Calculated properties

Sr2CuO2F (R-3m) by DFT-r2SCAN (remark: without LO-TO splitting) -> highest optical phonon frequency at Γ 644 1/cm
Cs2Al2As2S (C2/m), constrained to the Cs2Al2P2S lattice by DFT-r2SCAN -> ε(0) 9.4
ordered Hf0.75Zr0.25Ge (Cm) by DFT-r2SCAN -> mean atomic volume 18.3 Å3/atom
LaY2Cd (P4/mmm) by DFT-r2SCAN -> formation enthalpy -0.18 eV per atom
AuPdSb (F-43m) by DFT-r2SCAN -> N(E) within ~0.2 eV of E_F 0.454 states/eV per atom, average electron speed at the Fermi level 8.404 10⁵ m/s
CaAu2Si (R-3m) by DFT-r2SCAN -> calculated density 9.121 g/cm^3, mean nearest-neighbour distance 2.728 Å, unit-cell edge length a 4.322 Å, cell parameter along the c axis 15.60 Å, mean Au-site bond distance (CN = 6) 2.732 Å
half-Heusler TaIrSn by RPA@r²SCAN -> formation enthalpy -0.59 eV per atom
Zn3Ir (I4/mmm), constrained to the Zn3Al lattice by TM -> calculated band gap 0.00 eV